Calculated properties

r2SCAN meta-GGA gives Na3CuCl4 (I-42m, tetragonal) a bulk modulus of 24 GPa. PET-OMAD-S (machine-learned potential) gives Cs2NaRhCl6 (P-3m1, trigonal) (remark: without LO-TO splitting) an ω_max(Γ) of 312 cm-1. r2SCAN meta-GGA gives Cs3RbCu2P2 (Pm, monoclinic) (-3.6% biaxial strain in the (100) plane) a volume of 31.6 Å3/atom. PET-OMat-S (machine-learned potential) predicts that YZn3Al2 (P6/mmm, hexagonal) has a shear modulus (VRH average) of 35.04 GPa, a VRH-averaged elastic modulus E of 90.84 GPa, an elastic tensor component C11 of 117.2 GPa, an elastic tensor component C12 of 61.15 GPa, an elastic tensor component C13 of 40.12 GPa and an elastic tensor component C33 of 153.0 GPa. MS1 predicts that Mg2AuGaSe4 (I-42m, tetragonal) has a calculated Eg of 1.15 eV. HSE06 hybrid DFT predicts that SrBaF4 (R-3m) has a calculated Eg of 8.71 eV. GGA-PBEsol gives Al3NP2 (P63mc, hexagonal) (at 2.5 GPa) (remark: without LO-TO splitting) an ω_max(Γ) of 724 cm-1. optB88-vdW gives RhNiCu (P3m1, trigonal) a magnetization M of 0.38 μ_B/atom. GGA-PBEsol predicts that tiemannite (HgSe) has an average κL at 300 K of 1.591 W/(m K) and an average lattice thermal conductivity of the isotopically pure crystal at 300 K of 1.596 W/(m K). When it is measured, the thermal conductivity is 0.01 W/(cm K) (300 K, lattice part). PBEsol+D3(BJ) predicts that ZnAsS3 (C2/m) (+1.5% biaxial strain in the (001) plane) has a calculated min. direct gap of 1.362 eV. HSE06 hybrid DFT predicts that ordered Ba0.5Sr0.5Te (R-3m, rhombohedral) (+1.5% uniaxial strain along [11-20]) (remark: without LO-TO splitting) has an ω_max(Γ) of 131 cm-1. GGA-PBEsol predicts that CaLa2Ir (R3m) (at 2 GPa) has a minimum optical phonon frequency ω_min at the Γ point (imaginary modes negative) of 62.96 cm-1. HSE06+BSE gives BiAlO2S (P4mm, tetragonal) a 589 nm refractive index with excitonic contributions included of 2.773. HSE06 hybrid DFT predicts that Li2CdSiSe3Te (Cm, monoclinic) has a volume of 25.4 Å3/atom. vdW-DF-cx predicts that La2PdIrGa4 (Amm2, orthorhombic) has a calculated Eg of 0.00 eV. r²SCAN+rVV10 gives SnGeSeTe (Pmc21, orthorhombic) a minimum optical phonon frequency ω_min at the Γ point (imaginary modes negative) of 30.25 cm-1. r2SCAN meta-GGA predicts that Fe2CoPtNi2 (P4mm) (-1.6% biaxial strain in the (110) plane) has a density of electronic states g(E) within roughly 0.2 eV on either side of the Fermi level of 0.833 states/eV per atom, a degree of spin polarisation around EF of -65.39 %, a maximum local spin moment of 3.061 μ_B, a strain-induced change in total energy of 3.169 meV per atom and an average of the two in-plane principal stresses (tension taken as positive) of -2.352 GPa. GGA-PBEsol predicts that PTaO4 (Cm, monoclinic) has a hole effective mass (harmonic mean over directions) of 1.677 m0. HSE06 hybrid DFT predicts that In2AlGaN3As (Cm, monoclinic) has a density of electronic states g(E) within roughly 0.2 eV on either side of the Fermi level of 0.090 states/eV per atom. r2SCAN meta-GGA gives Zr3C2As (P63/mmc) a ρph(300 K) in the ab plane of 20.68 μΩ-cm, a phonon contribution to the c-axis resistivity at 300 K of 90.79 μΩ-cm, an electron-phonon coupling constant λ of 0.416 and an electron mean free path at 300 K of 6.315 nm. PET-MAD-S 1.6 (machine-learned potential) gives NaTl4Br3I2 (C2/m, monoclinic) a shear modulus (VRH average) of 6.88 GPa, a VRH-averaged elastic modulus E of 17.76 GPa, a Hill-averaged Poisson ratio of 0.291, a longitudinal wave speed cL in a polycrystal of 1.999 km s⁻¹, a speed of sound (shear waves, polycrystal) of 1.086 km s⁻¹ and a Debye temperature from elastic wave velocities of 107.3 K. rMS-RPBEl gives Ta2WMo (P4/mmm) a volume of 16.6 Å3/atom. PET-OMat-S+D3(BJ) (machine-learned potential) predicts that Mg4BiAsN6 (Cm, monoclinic) has a ΔHf of -0.41 eV/atom. N12 gives La2AsTe (P4/mmm, tetragonal) a volume of 30.6 Å3/atom.